{"formula": "Au3AgSc4", "sg": "R-3m, No. 166", "xc": "r2SCAN", "elastic constant C11 [GPa]": 170, "elastic constant C12 [GPa]": 84.1, "elastic constant C13 [GPa]": 73.3, "elastic constant C33 [GPa]": 173, "elastic constant C44 [GPa]": 34.7, "elastic constant C14 [GPa]": -9.9}
{"formula": "VYSe4", "sg": "P-1, No. 2", "xc": "r²SCAN+rVV10", "elastic constant C44 [GPa]": 5.9, "elastic constant C55 [GPa]": 7.0, "elastic constant C66 [GPa]": 11.7, "elastic constant C14 [GPa]": 1.5, "elastic constant C15 [GPa]": -2.6, "elastic constant C16 [GPa]": -6.8}
{"formula": "CdCa2TeO6", "sg": "P2_1/c, No. 14", "xc": "r2SCAN", "elastic constant C11 [GPa]": 208, "elastic constant C12 [GPa]": 98.2, "elastic constant C13 [GPa]": 91.5, "elastic constant C22 [GPa]": 237, "elastic constant C23 [GPa]": 99.5, "elastic constant C33 [GPa]": 188}
{"formula": "Hf2Se3S3", "sg": "Pm, No. 6", "xc": "r²SCAN+rVV10", "elastic constant C44 [GPa]": 18.0, "elastic constant C55 [GPa]": 7.9, "elastic constant C66 [GPa]": 35.3, "elastic constant C15 [GPa]": 0.1, "elastic constant C25 [GPa]": 1.2, "elastic constant C35 [GPa]": 2.4}
{"formula": "Zr6Ni16Ga7", "sg": "Fm-3m", "xc": "r2SCAN", "elastic constant C11 [GPa]": 278, "elastic constant C12 [GPa]": 124, "elastic constant C44 [GPa]": 80.4}
{"formula": "ScCoAl3", "sg": "Pnma", "xc": "r2SCAN", "elastic constant C44 [GPa]": 82.4, "elastic constant C55 [GPa]": 31.3, "elastic constant C66 [GPa]": 79.3}
{"formula": "OsTb3O7", "sg": "Cmcm, No. 63", "xc": "r2SCAN", "elastic constant C11 [GPa]": 302, "elastic constant C12 [GPa]": 112, "elastic constant C13 [GPa]": 128, "elastic constant C22 [GPa]": 217, "elastic constant C23 [GPa]": 64.3, "elastic constant C33 [GPa]": 327}
{"formula": "Li4Na2CsB7O14", "sg": "P-1, No. 2", "xc": "r2SCAN", "elastic constant C45 [GPa]": -2.9, "elastic constant C46 [GPa]": -1.8, "elastic constant C56 [GPa]": 0.2}
{"formula": "In3Se2S2", "sg": "C2/m, No. 12", "xc": "r2SCAN", "elastic constant C11 [GPa]": 79.2, "elastic constant C12 [GPa]": 26.4, "elastic constant C13 [GPa]": 26.8, "elastic constant C22 [GPa]": 111, "elastic constant C23 [GPa]": 29.9, "elastic constant C33 [GPa]": 88.2}
{"formula": "PdBa", "sg": "Pnma, No. 62", "xc": "r2SCAN", "elastic constant C11 [GPa]": 57.8, "elastic constant C12 [GPa]": 27.2, "elastic constant C13 [GPa]": 23.9, "elastic constant C22 [GPa]": 49.6, "elastic constant C23 [GPa]": 31.8, "elastic constant C33 [GPa]": 48.9}
{"formula": "α-CoNaO2", "xc": "r²SCAN+U", "elastic constant C11 [GPa]": 369, "elastic constant C12 [GPa]": 87.9, "elastic constant C13 [GPa]": 74.6, "elastic constant C33 [GPa]": 249, "elastic constant C44 [GPa]": 86.2, "elastic constant C14 [GPa]": 28.0}
{"formula": "C8H20Cl4N2Pb", "sg": "P21/c", "xc": "r²SCAN+rVV10", "elastic constant C11 [GPa]": 21.8, "elastic constant C12 [GPa]": 12.4, "elastic constant C13 [GPa]": 10.7, "elastic constant C22 [GPa]": 26.0, "elastic constant C23 [GPa]": 14.7, "elastic constant C33 [GPa]": 27.8}
{"formula": "alpha-Mg2SiO4", "xc": "r2SCAN", "elastic constant C44 [GPa]": 84.1, "elastic constant C55 [GPa]": 83.8, "elastic constant C66 [GPa]": 69.7}
{"formula": "RhMgCa4", "sg": "C2/c, No. 15", "xc": "r2SCAN", "remark": "elastically unstable", "elastic constant C11 [GPa]": 47.0, "elastic constant C12 [GPa]": 13.6, "elastic constant C13 [GPa]": 15.3, "elastic constant C22 [GPa]": 44.4, "elastic constant C23 [GPa]": 13.6, "elastic constant C33 [GPa]": 46.7}
{"formula": "C16H16BLiO20", "sg": "I-4, No. 82", "xc": "r²SCAN+rVV10", "elastic constant C11 [GPa]": 20.8, "elastic constant C12 [GPa]": 10.5, "elastic constant C13 [GPa]": 8.1, "elastic constant C33 [GPa]": 15.4, "elastic constant C44 [GPa]": 8.1, "elastic constant C66 [GPa]": 11.3}
{"formula": "CeLiGe2", "sg": "Pnma, No. 62", "xc": "r2SCAN", "elastic constant C11 [GPa]": 71.4, "elastic constant C12 [GPa]": 36.9, "elastic constant C13 [GPa]": 32.0, "elastic constant C22 [GPa]": 142, "elastic constant C23 [GPa]": 29.9, "elastic constant C33 [GPa]": 120}
{"formula": "CrVGeC", "sg": "P-3m1, No. 164", "xc": "r2SCAN", "elastic constant C11 [GPa]": 296, "elastic constant C12 [GPa]": 105, "elastic constant C13 [GPa]": 108, "elastic constant C33 [GPa]": 311, "elastic constant C44 [GPa]": 110, "elastic constant C14 [GPa]": -4.0}
{"formula": "SnZnAg3", "sg": "P2_1/m, No. 11", "xc": "r2SCAN", "elastic constant C11 [GPa]": 102, "elastic constant C12 [GPa]": 68.5, "elastic constant C13 [GPa]": 66.3, "elastic constant C22 [GPa]": 106, "elastic constant C23 [GPa]": 74.3, "elastic constant C33 [GPa]": 118}
{"formula": "IrCa3O6", "sg": "P2_1/c, No. 14", "xc": "r2SCAN", "elastic constant C46 [GPa]": 6.2}
{"formula": "TiCeGe", "sg": "I4/mmm, No. 139", "xc": "r2SCAN", "elastic constant C11 [GPa]": 125, "elastic constant C12 [GPa]": 57.4, "elastic constant C13 [GPa]": 40.8, "elastic constant C33 [GPa]": 131, "elastic constant C44 [GPa]": 45.1, "elastic constant C66 [GPa]": 81.1}
{"formula": "Tl2Ag2PuSe4", "sg": "C2/m", "xc": "r²SCAN+rVV10", "elastic constant C11 [GPa]": 70.2, "elastic constant C12 [GPa]": 29.2, "elastic constant C13 [GPa]": 30.8, "elastic constant C22 [GPa]": 71.7, "elastic constant C23 [GPa]": 31.9, "elastic constant C33 [GPa]": 54.4}
{"formula": "K2LaP2S7", "sg": "P21/c", "xc": "r²SCAN+rVV10", "elastic constant C11 [GPa]": 32.4, "elastic constant C12 [GPa]": 15.3, "elastic constant C13 [GPa]": 23.8, "elastic constant C22 [GPa]": 40.2, "elastic constant C23 [GPa]": 14.4, "elastic constant C33 [GPa]": 43.9}
{"formula": "CsCl-type AuTm", "xc": "r2SCAN", "elastic constant C11 [GPa]": 152, "elastic constant C12 [GPa]": 80.8, "elastic constant C44 [GPa]": 40.6}
{"formula": "InAu2Ca8", "sg": "C2/m, No. 12", "xc": "r2SCAN", "remark": "elastically unstable", "elastic constant C11 [GPa]": 53.9, "elastic constant C12 [GPa]": 20.2, "elastic constant C13 [GPa]": 17.4, "elastic constant C22 [GPa]": 57.9, "elastic constant C23 [GPa]": 15.5, "elastic constant C33 [GPa]": 47.1}